Relaxed structures from a DFT study of Cr on Ge's site at the 30° Shockley partial in Ge (Fd-3m)

They can include metastable forms and reference structures, such as a clean host or a free molecule. Learned potentials proposed many of the starting structures, and made any amorphous part.

The defect in the perfect supercell (CrGe575, charge +2, net moment 2.9 μB), relaxed in r2SCAN:
576
Lattice="20.8635 -19.6703 0 20.8635 19.6703 0 0 0 16.0607" pbc="T T T"
Ge 20.864 -17.212 0
Ge 23.181 -16.394 0
Ge 16.228 -13.934 0
Ge 23.182 -13.934 0
Ge 18.545 -13.116 0
Ge 25.5 -13.116 0
Ge 11.591 -10.655 -0.001
Ge 18.546 -10.656 0
Ge 25.5 -10.655 -0.001
Ge 13.909 -9.837 0
Ge 20.863 -9.838 0
Ge 27.818 -9.837 0
Ge 13.909 -7.377 -0.001
Ge 20.864 -7.377 0
Ge 27.812 -7.377 0.002
Ge 9.272 -6.558 0
Ge 16.227 -6.559 0
Ge 23.181 -6.559 0
Ge 9.273 -4.098 -0.001
Ge 16.227 -4.099 0
Ge 23.183 -4.098 0
Ge 30.14 -4.101 -0.001
Ge 4.635 -3.28 0
Ge 11.59 -3.28 0
Ge 18.545 -3.281 0
Ge 25.5 -3.28 -0.001
Ge 4.636 -0.819 0
Ge 11.591 -0.82 -0.001
Ge 18.546 -0.821 -0.001
Ge 25.501 -0.82 0
Ge 32.453 -0.812 0.003
Ge 39.409 -0.821 0
Ge -0.001 -0.003 0
Ge 6.954 -0.001 0
Ge 13.908 -0.002 0
Ge 20.863 -0.003 0
Ge 27.818 -0.002 0
Ge 34.773 0 0.001
Ge 6.955 2.459 -0.001
Ge 13.909 2.458 -0.001
Ge 20.864 2.458 -0.001
Ge 27.818 2.459 0
Ge 34.773 2.46 0
Ge 9.273 3.278 0
Ge 16.226 3.276 -0.001
Ge 23.181 3.276 0
Ge 30.135 3.278 0.001
Ge 37.091 3.277 0.001
Ge 9.274 5.737 -0.001
Ge 16.227 5.735 -0.001
Ge 23.182 5.737 0
Ge 30.136 5.738 0
Ge 11.591 6.558 -0.001
Ge 18.544 6.555 0
Ge 25.499 6.555 0
Ge 32.454 6.556 0
Ge 25.5 9.016 0
Ge 13.913 9.834 0.006
Ge 20.862 9.833 0
Ge 27.818 9.834 0
Ge 20.864 12.294 0
Ge 27.818 12.294 -0.001
Ge 16.228 13.107 0.007
Ge 23.181 13.112 0
Ge 23.181 15.572 0
Ge 18.542 16.388 0
Ge 19.704 -16.395 2.008
Ge 19.705 -13.934 2.007
Ge 26.66 -13.933 2.007
Ge 15.068 -13.115 2.008
Ge 22.023 -13.116 2.008
Ge 15.068 -10.656 2.007
Ge 22.023 -10.655 2.007
Ge 28.98 -10.654 2.007
Ge 10.432 -9.836 2.008
Ge 17.386 -9.838 2.008
Ge 24.341 -9.837 2.008
Ge 10.432 -7.376 2.007
Ge 17.386 -7.378 2.007
Ge 24.34 -7.377 2.007
Ge 31.299 -7.374 2.002
Ge 12.749 -6.558 2.007
Ge 19.704 -6.559 2.007
Ge 26.657 -6.557 2.01
Ge 33.621 -6.564 2.005
Ge 5.796 -4.097 2.007
Ge 12.75 -4.099 2.007
Ge 19.705 -4.099 2.007
Ge 26.66 -4.098 2.007
Ge 33.611 -4.102 2.003
Ge 8.113 -3.279 2.007
Ge 15.067 -3.281 2.007
Ge 22.022 -3.281 2.007
Ge 28.979 -3.28 2.006
Ge 35.929 -3.283 2.005
Ge 1.159 -0.82 2.008
Ge 8.114 -0.819 2.007
Ge 15.068 -0.821 2.007
Ge 22.023 -0.82 2.007
Ge 28.977 -0.82 2.007
Ge 35.931 -0.823 2.008
Ge 3.476 -0.002 2.007
Ge 10.431 -0.001 2.007
Ge 17.385 -0.003 2.007
Ge 24.34 -0.002 2.007
Ge 31.293 0.001 2.011
Ge 38.248 -0.003 2.008
Ge 3.478 2.459 2.007
Ge 10.432 2.459 2.007
Ge 17.386 2.457 2.007
Ge 24.341 2.459 2.007
Ge 31.295 2.461 2.008
Ge 38.25 2.457 2.008
Ge 5.795 3.277 2.007
Ge 12.749 3.277 2.007
Ge 19.704 3.276 2.007
Ge 26.659 3.277 2.008
Ge 33.613 3.278 2.009
Ge 12.75 5.737 2.006
Ge 19.704 5.736 2.007
Ge 26.659 5.737 2.007
Ge 33.614 5.737 2.007
Ge 15.068 6.55 2.009
Ge 8.114 6.556 2.007
Ge 22.022 6.554 2.008
Ge 28.977 6.556 2.008
Ge 15.072 9.008 2.013
Ge 22.023 9.015 2.007
Ge 28.977 9.016 2.007
Ge 10.434 9.836 2.004
Ge 17.387 9.832 2.009
Ge 24.34 9.834 2.008
Ge 17.393 12.291 2.014
Ge 24.341 12.294 2.007
Ge 19.708 13.112 2.009
Ge 26.658 13.113 2.007
Ge 19.704 15.572 2.007
Ge 22.021 16.39 2.007
Ge 20.864 -17.212 4.015
Ge 23.181 -16.394 4.015
Ge 16.228 -13.935 4.015
Ge 23.183 -13.933 4.015
Ge 18.545 -13.116 4.016
Ge 25.5 -13.115 4.015
Ge 11.591 -10.655 4.015
Ge 18.546 -10.656 4.015
Ge 25.502 -10.654 4.015
Ge 13.909 -9.837 4.015
Ge 20.863 -9.838 4.015
Ge 27.819 -9.836 4.014
Ge 13.909 -7.377 4.015
Ge 20.864 -7.377 4.015
Ge 27.82 -7.376 4.014
Ge 9.272 -6.558 4.015
Ge 16.226 -6.559 4.015
Ge 23.181 -6.559 4.015
Ge 30.138 -6.558 4.011
Ge 9.273 -4.098 4.014
Ge 16.227 -4.099 4.015
Ge 23.183 -4.098 4.015
Ge 30.137 -4.099 4.014
Ge 37.089 -4.098 4.014
Ge 4.636 -3.28 4.015
Ge 11.59 -3.28 4.015
Ge 18.545 -3.281 4.015
Ge 25.5 -3.28 4.015
Ge 32.455 -3.281 4.013
Ge 4.636 -0.819 4.015
Ge 11.591 -0.82 4.014
Ge 18.545 -0.821 4.014
Ge 25.5 -0.819 4.015
Ge 32.454 -0.821 4.015
Ge 39.408 -0.821 4.015
Ge 6.954 -0.001 4.015
Ge 13.908 -0.002 4.015
Ge 20.863 -0.003 4.015
Ge 27.818 -0.002 4.015
Ge 34.772 -0.002 4.015
Ge 6.955 2.459 4.014
Ge 13.909 2.458 4.014
Ge 20.864 2.458 4.015
Ge 27.818 2.459 4.015
Ge 34.773 2.457 4.015
Ge 9.272 3.278 4.015
Ge 16.227 3.274 4.015
Ge 23.181 3.276 4.015
Ge 30.135 3.278 4.016
Ge 37.09 3.276 4.016
Ge 9.274 5.737 4.014
Ge 16.228 5.734 4.016
Ge 23.182 5.737 4.015
Ge 30.136 5.738 4.015
Ge 11.591 6.556 4.015
Ge 18.545 6.553 4.016
Ge 25.499 6.555 4.015
Ge 32.454 6.556 4.016
Ge 11.59 9.016 4.013
Ge 18.547 9.013 4.016
Ge 25.5 9.016 4.015
Ge 13.908 9.832 4.015
Ge 20.864 9.833 4.016
Ge 27.818 9.834 4.015
Ge 13.911 12.292 4.02
Ge 20.866 12.293 4.017
Ge 27.818 12.294 4.015
Ge 16.227 13.112 4.017
Ge 23.182 13.112 4.016
Ge 23.182 15.573 4.015
Ge 18.543 16.389 4.015
Ge 20.862 19.667 4.016
Ge 19.703 -16.395 6.023
Ge 19.705 -13.934 6.023
Ge 26.66 -13.933 6.022
Ge 15.068 -13.116 6.023
Ge 22.022 -13.116 6.023
Ge 15.068 -10.656 6.022
Ge 22.024 -10.655 6.022
Ge 28.978 -10.654 6.022
Ge 10.432 -9.836 6.023
Ge 17.386 -9.838 6.023
Ge 24.341 -9.837 6.022
Ge 10.432 -7.376 6.022
Ge 17.386 -7.378 6.022
Ge 24.342 -7.377 6.022
Ge 31.295 -7.376 6.021
Ge 12.749 -6.558 6.023
Ge 19.703 -6.559 6.023
Ge 26.66 -6.558 6.021
Ge 33.611 -6.557 6.023
Ge 5.795 -4.097 6.022
Ge 12.75 -4.099 6.022
Ge 19.704 -4.099 6.022
Ge 26.66 -4.098 6.022
Ge 33.612 -4.099 6.022
Ge 8.113 -3.279 6.022
Ge 15.067 -3.281 6.023
Ge 22.022 -3.281 6.022
Ge 28.978 -3.28 6.022
Ge 35.931 -3.282 6.023
Ge 1.159 -0.82 6.023
Ge 8.113 -0.819 6.022
Ge 15.068 -0.821 6.022
Ge 22.023 -0.82 6.022
Ge 28.977 -0.82 6.022
Ge 35.93 -0.822 6.023
Ge 3.476 -0.002 6.023
Ge 10.431 -0.001 6.022
Ge 17.386 -0.004 6.022
Ge 24.34 -0.002 6.022
Ge 31.295 -0.002 6.023
Ge 38.248 -0.004 6.023
Ge 3.478 2.459 6.022
Ge 10.432 2.459 6.022
Ge 17.387 2.456 6.022
Ge 24.341 2.459 6.022
Ge 31.295 2.458 6.023
Ge 38.25 2.457 6.023
Ge 5.795 3.277 6.022
Ge 12.749 3.277 6.023
Ge 19.704 3.275 6.023
Ge 26.658 3.277 6.023
Ge 33.613 3.277 6.023
Ge 12.749 5.736 6.022
Ge 19.705 5.736 6.023
Ge 26.659 5.737 6.022
Ge 33.614 5.736 6.022
Ge 8.114 6.556 6.022
Ge 15.067 6.553 6.023
Ge 22.022 6.554 6.023
Ge 28.976 6.556 6.023
Ge 15.069 9.013 6.022
Ge 22.024 9.015 6.023
Ge 28.977 9.016 6.022
Ge 10.433 9.834 6.022
Ge 17.386 9.832 6.023
Ge 24.341 9.833 6.023
Ge 17.387 12.292 6.024
Ge 24.342 12.294 6.023
Ge 19.704 13.112 6.024
Ge 26.659 13.113 6.023
Ge 19.704 15.572 6.023
Ge 22.021 16.39 6.023
Ge 20.864 -17.212 8.03
Ge 23.181 -16.394 8.03
Ge 16.228 -13.935 8.03
Ge 23.183 -13.934 8.03
Ge 18.545 -13.117 8.03
Ge 25.5 -13.115 8.03
Ge 11.591 -10.655 8.03
Ge 18.546 -10.656 8.03
Ge 25.502 -10.655 8.029
Ge 13.909 -9.837 8.03
Ge 20.863 -9.838 8.03
Ge 27.819 -9.836 8.03
Ge 13.909 -7.378 8.03
Ge 20.863 -7.378 8.03
Ge 27.819 -7.376 8.029
Ge 9.272 -6.558 8.03
Ge 16.227 -6.559 8.03
Ge 23.181 -6.559 8.029
Ge 30.137 -6.558 8.031
Ge 9.273 -4.098 8.03
Ge 16.227 -4.099 8.03
Ge 23.182 -4.098 8.03
Ge 30.137 -4.098 8.03
Ge 37.089 -4.098 8.032
Ge 4.635 -3.28 8.03
Ge 11.59 -3.28 8.03
Ge 18.545 -3.281 8.03
Ge 25.5 -3.28 8.03
Ge 32.454 -3.281 8.033
Ge 4.636 -0.819 8.03
Ge 11.591 -0.82 8.03
Ge 18.546 -0.821 8.03
Ge 25.5 -0.819 8.03
Ge 32.454 -0.821 8.03
Ge 39.408 -0.821 8.031
Ge 6.954 -0.001 8.03
Ge 13.908 -0.002 8.03
Ge 20.863 -0.003 8.03
Ge 27.817 -0.002 8.03
Ge 34.772 -0.003 8.031
Ge 6.955 2.459 8.03
Ge 13.909 2.457 8.03
Ge 20.864 2.458 8.03
Ge 27.818 2.459 8.03
Ge 34.773 2.457 8.03
Ge 9.272 3.277 8.03
Ge 16.227 3.274 8.03
Ge 23.181 3.276 8.03
Ge 30.135 3.278 8.03
Ge 37.09 3.276 8.031
Ge 9.274 5.737 8.03
Ge 16.228 5.734 8.029
Ge 23.182 5.737 8.03
Ge 30.136 5.738 8.03
Ge 11.591 6.556 8.03
Ge 18.545 6.553 8.03
Ge 25.5 6.555 8.03
Ge 32.454 6.556 8.03
Ge 11.59 9.016 8.031
Ge 18.546 9.014 8.03
Ge 25.501 9.016 8.03
Ge 13.908 9.833 8.03
Ge 20.864 9.832 8.031
Ge 27.818 9.834 8.03
Ge 13.91 12.292 8.027
Ge 20.865 12.293 8.03
Ge 27.818 12.294 8.03
Ge 16.227 13.112 8.031
Ge 23.182 13.112 8.03
Ge 23.181 15.572 8.03
Ge 18.543 16.389 8.031
Ge 20.862 19.667 8.03
Ge 19.704 -16.395 10.038
Ge 19.705 -13.934 10.038
Ge 26.66 -13.933 10.037
Ge 15.068 -13.116 10.038
Ge 22.022 -13.116 10.038
Ge 15.068 -10.656 10.038
Ge 22.023 -10.656 10.037
Ge 28.98 -10.654 10.037
Ge 10.432 -9.836 10.038
Ge 17.386 -9.838 10.038
Ge 24.341 -9.838 10.037
Ge 10.432 -7.377 10.037
Ge 17.386 -7.378 10.037
Ge 24.339 -7.377 10.036
Ge 31.298 -7.374 10.041
Ge 12.75 -6.558 10.038
Ge 19.704 -6.56 10.037
Ge 26.656 -6.558 10.034
Ge 33.62 -6.563 10.042
Ge 5.795 -4.098 10.038
Ge 12.75 -4.099 10.037
Ge 19.705 -4.099 10.038
Ge 26.66 -4.098 10.037
Ge 33.611 -4.102 10.042
Ge 8.113 -3.28 10.038
Ge 15.067 -3.281 10.038
Ge 22.022 -3.281 10.038
Ge 28.978 -3.281 10.039
Ge 35.929 -3.283 10.042
Ge 1.159 -0.82 10.038
Ge 8.114 -0.819 10.037
Ge 15.068 -0.821 10.038
Ge 22.023 -0.82 10.038
Ge 28.977 -0.82 10.037
Ge 35.931 -0.823 10.038
Ge 3.476 -0.002 10.038
Ge 10.431 -0.001 10.038
Ge 17.386 -0.003 10.038
Ge 24.34 -0.002 10.038
Ge 31.293 0.001 10.035
Ge 38.248 -0.003 10.039
Ge 3.478 2.459 10.037
Ge 10.432 2.458 10.037
Ge 17.386 2.457 10.038
Ge 24.341 2.459 10.038
Ge 31.295 2.461 10.037
Ge 38.25 2.457 10.038
Ge 5.795 3.277 10.038
Ge 12.749 3.276 10.038
Ge 19.704 3.275 10.038
Ge 26.659 3.277 10.038
Ge 33.613 3.277 10.037
Ge 12.75 5.736 10.038
Ge 19.704 5.736 10.038
Ge 26.659 5.737 10.038
Ge 33.614 5.737 10.037
Ge 8.114 6.556 10.038
Ge 15.068 6.55 10.037
Ge 22.022 6.554 10.038
Ge 28.977 6.556 10.038
Ge 15.071 9.009 10.034
Ge 22.023 9.015 10.039
Ge 28.978 9.016 10.038
Ge 10.434 9.836 10.041
Ge 17.386 9.832 10.038
Ge 24.34 9.833 10.038
Ge 17.39 12.292 10.035
Ge 24.341 12.294 10.038
Ge 19.706 13.112 10.038
Ge 26.658 13.112 10.038
Ge 19.703 15.572 10.039
Ge 22.021 16.389 10.039
Ge 20.864 -17.213 12.045
Ge 23.181 -16.395 12.045
Ge 16.228 -13.934 12.045
Ge 23.182 -13.934 12.045
Ge 18.545 -13.116 12.046
Ge 25.499 -13.116 12.045
Ge 11.591 -10.655 12.045
Ge 18.546 -10.656 12.045
Ge 25.499 -10.655 12.044
Ge 13.909 -9.837 12.046
Ge 20.863 -9.838 12.045
Ge 27.817 -9.837 12.044
Ge 13.909 -7.377 12.045
Ge 20.863 -7.377 12.045
Ge 27.81 -7.377 12.041
Ge 9.272 -6.558 12.045
Ge 16.227 -6.559 12.046
Ge 23.181 -6.559 12.045
Ge 30.13 -6.562 12.048
Ge 9.273 -4.098 12.045
Ge 16.227 -4.099 12.045
Ge 23.183 -4.098 12.045
Ge 30.14 -4.101 12.045
Ge 37.088 -4.102 12.049
Ge 4.635 -3.28 12.046
Ge 11.59 -3.28 12.046
Ge 18.545 -3.281 12.046
Ge 25.5 -3.281 12.045
Ge 32.455 -3.272 12.049
Ge 4.636 -0.819 12.045
Ge 11.591 -0.82 12.045
Ge 18.546 -0.821 12.045
Ge 25.501 -0.82 12.045
Ge 32.453 -0.811 12.043
Ge 39.408 -0.821 12.046
Ge 6.954 -0.001 12.045
Ge 13.908 -0.002 12.046
Ge 20.863 -0.003 12.045
Ge 27.818 -0.002 12.046
Ge 34.773 -0.001 12.045
Ge 6.955 2.459 12.045
Ge 13.909 2.458 12.045
Ge 20.864 2.458 12.045
Ge 27.818 2.459 12.045
Ge 34.773 2.459 12.045
Ge 9.273 3.277 12.045
Ge 16.226 3.276 12.046
Ge 23.181 3.276 12.046
Ge 30.135 3.278 12.046
Ge 37.091 3.276 12.046
Ge 9.274 5.737 12.045
Ge 16.227 5.735 12.045
Ge 23.182 5.737 12.046
Ge 30.136 5.738 12.045
Ge 11.591 6.557 12.046
Ge 18.544 6.554 12.046
Ge 25.499 6.555 12.046
Ge 32.454 6.556 12.046
Ge 11.593 9.018 12.049
Ge 18.545 9.015 12.047
Ge 25.5 9.016 12.045
Ge 13.912 9.835 12.04
Ge 20.862 9.833 12.046
Ge 27.818 9.834 12.046
Ge 20.863 12.293 12.046
Ge 27.818 12.294 12.045
Ge 16.224 13.107 12.041
Ge 23.181 13.111 12.046
Ge 23.181 15.572 12.046
Ge 18.542 16.388 12.047
Ge 20.862 19.667 12.046
Ge 13.906 12.293 12.056
Ge 31.297 -7.375 14.049
Ge 19.705 -16.394 14.054
Ge 19.705 -13.934 14.053
Ge 26.658 -13.935 14.052
Ge 15.068 -13.116 14.054
Ge 22.023 -13.116 14.053
Ge 15.068 -10.656 14.053
Ge 22.023 -10.655 14.053
Ge 28.972 -10.66 14.052
Ge 10.432 -9.836 14.053
Ge 17.386 -9.838 14.053
Ge 24.341 -9.837 14.053
Ge 31.288 -9.832 14.053
Ge 10.432 -7.377 14.053
Ge 17.386 -7.378 14.053
Ge 24.34 -7.377 14.052
Ge 12.75 -6.558 14.053
Ge 19.704 -6.559 14.053
Ge 26.658 -6.558 14.053
Cr 33.612 -6.553 14.059
Ge 5.796 -4.098 14.053
Ge 12.75 -4.099 14.053
Ge 19.705 -4.099 14.053
Ge 26.661 -4.097 14.053
Ge 33.612 -4.096 14.052
Ge 8.113 -3.279 14.053
Ge 15.067 -3.28 14.053
Ge 22.022 -3.281 14.053
Ge 28.98 -3.282 14.053
Ge 35.926 -3.274 14.054
Ge 1.159 -0.821 14.053
Ge 8.114 -0.819 14.052
Ge 15.068 -0.821 14.053
Ge 22.023 -0.82 14.053
Ge 28.977 -0.821 14.053
Ge 35.934 -0.813 14.053
Ge 3.476 -0.002 14.053
Ge 10.431 -0.001 14.053
Ge 17.386 -0.003 14.053
Ge 24.341 -0.002 14.053
Ge 31.294 0 14.054
Ge 38.252 0 14.054
Ge 3.477 2.458 14.053
Ge 10.432 2.459 14.052
Ge 17.386 2.457 14.053
Ge 24.341 2.459 14.053
Ge 31.295 2.461 14.053
Ge 38.251 2.46 14.053
Ge 5.794 3.276 14.053
Ge 12.749 3.277 14.053
Ge 19.704 3.276 14.053
Ge 26.659 3.277 14.053
Ge 33.613 3.277 14.054
Ge 12.75 5.737 14.052
Ge 19.704 5.736 14.053
Ge 26.659 5.737 14.053
Ge 33.614 5.737 14.053
Ge 8.112 6.551 14.053
Ge 15.067 6.556 14.053
Ge 22.021 6.555 14.053
Ge 28.977 6.556 14.053
Ge 15.065 9.016 14.053
Ge 22.023 9.015 14.053
Ge 28.977 9.016 14.053
Ge 17.383 9.835 14.053
Ge 24.34 9.833 14.053
Ge 17.382 12.295 14.053
Ge 24.341 12.294 14.053
Ge 19.701 13.111 14.054
Ge 26.658 13.112 14.053
Ge 19.703 15.571 14.053
Ge 22.02 16.389 14.053
Ge 30.133 -6.562 16.054
Ge 37.088 -4.102 16.058
Ge 32.456 -3.272 16.057
Ge 11.593 9.019 16.057
Ge 18.545 9.015 16.059
Ge 13.913 12.29 16.056
